DFT results

TaV2ZrN4 (P2/m) was studied in r2SCAN, where its net moment equals 0.46 μB/atom.
Zn5HgCdTe7 (R3m) was studied in r2SCAN, where its theoretical smallest direct gap equals 0.902 eV.
Within HSE06, In2AgSbS2 (I-4m2) is found to have a theoretical smallest direct gap of 0.265 eV.
AuNa3O (Pm-3m) was studied in SevenNet-0 (machine-learned potential), where its bulk modulus equals 33 GPa.
Within HSEsol, Ga2B2As3Sb (R3m) is found to have a mean electron mass of 0.17 m_e.
Within DD-PBE0, half-Heusler PtHfGe (F-43m) (+2.4% uniaxial strain along [001]) is found to have a theoretical band gap of 1.32 eV.
Within MACE-MPA-0 (machine-learned potential), AlNbTi (P63/mmc) (+3.6% shear strain between [11-20] and [1-100]) (remark: without LO-TO splitting) is found to have a top optical phonon of 353 cm-1.
Within r2SCAN, chalcopyrite InAuS2 (on the lattice of AgInS2) is found to have a mean distance to the nearest neighbour of 2.513 Å and a mean distance from the Au site to its 4 nearest neighbours of 2.535 Å.
Within r2SCAN, RhCdTlCl6 (P312) (-0.5% biaxial strain in the (10-10) plane) (remark: without LO-TO splitting) is found to have a top optical phonon of 309 cm-1.
Within r2SCAN, Ge3Si (Pmma) is found to have a volume of 22.0 Å³/atom.
Within r2SCAN, TaHf3N4 (Pmm2) (+1.5% uniaxial strain along [100]) is found to have a lattice constant a of 3.140 Å, a lattice constant b of 5.439 Å, a lattice constant c of 5.348 Å, a density of 14.04 g/cm³, a mean distance to the nearest neighbour of 2.231 Å and a shortest distance from Hf to its first shell of neighbours of 2.237 Å.
Within PBEsol, ZnAl2Se4 (I-4) is found to have an elastic constant C44 of 36.29 GPa, a Poisson's ratio (Hill average) of 0.250, a longitudinal speed of sound in a polycrystal of 4.190 km/s, a transverse speed of sound in a polycrystal of 2.421 km/s and an elastic Debye temperature of 279.0 K.
Within PBEsol, AgGa3 (P4/mmm) is found to have a volume of 17.1 Å³/atom.
Within HSE06, TlMgO6Br (P312) (remark: doubtful) is found to have a theoretical smallest direct gap of 1.487 eV.
Within PBEsol, Al3P2Sb (Imm2) is found to have a lowest optical phonon at the zone centre (negative if imaginary) of 82.69 cm⁻¹.
Within LAK, ZnAu2Ag3 (P4/mmm) (on the lattice of Mg3Au2Zn) is found to have a density of states within about 0.2 eV of the Fermi level of 0.254 states/eV per atom.
PtK2Se2 (Immm) was studied in EV93, where its mean electronic relative permittivity equals 5.495 and its long-wavelength refractive index (mean over directions) equals 2.344.
Within r2SCAN+D3(BJ), BaCu2O2 (I41/amd) is found to have a static permittivity of 14.4.
ordered Si0.5Sn0.5 (P3m1) (-1.2% biaxial strain in the (10-10) plane) was studied in r2SCAN, where its volume equals 26.8 Å³/atom.
Within PBEsol, ordered In0.6Ga0.4As (Imm2) is found to have an energy of formation of -0.23 eV/atom.
SnZrHfS6 (R3) was studied in HSE06+D3(BJ), where its volume equals 21.7 Å³/atom.
ZnMn3C (Pm-3m) (+1.2% biaxial strain in the (110) plane) was studied in r2SCAN, where its lowest optical phonon at the zone centre (negative if imaginary) equals 144.7 cm⁻¹.
B3 BeS (-2% uniaxial strain along [001]) was studied in rMGGAC, where its theoretical smallest direct gap equals 6.621 eV.
AgGeNO (Pmc21) was studied in HSE06, where its theoretical band gap equals 2.05 eV.